Computed values

[r2SCAN+rVV10] Cs2In2Sb2As in P2_1/c: weighted surface energy of the Wulff shape = 0.39 J/m2, Wulff area fraction of the main facet family = 33 %, particle flatness (Wulff model) = 1.55, elongation of the equilibrium crystal shape = 1.01, sphericity of the equilibrium crystal shape = 0.89, E_f of a 5 nm nanoparticle = -0.438 eV/atom
[r2SCAN] BaSrSc6Ti2Os6Sb2 in P4mm: weighted surface energy of the Wulff shape = 0.61 J/m2, Wulff area fraction of the main facet family = 76 %, particle flatness (Wulff model) = 5.85, elongation of the equilibrium crystal shape = 1, sphericity of the equilibrium crystal shape = 0.58, E_f of a 5 nm nanoparticle = -0.555 eV/atom